Simulation summary

orthorhombic Mo1 Re1 S8 Ti1 W1 (Pmm2) was studied in PET-MAD-S 1.6 (machine-learned potential) (remark: doubtful: it includes the strain energy of another functional's geometry), where its mixing enthalpy with respect to Pmm2 W₂MoReS₈ and Pmm2 Ti₂MoReS₈ equals -43.51 meV per atom.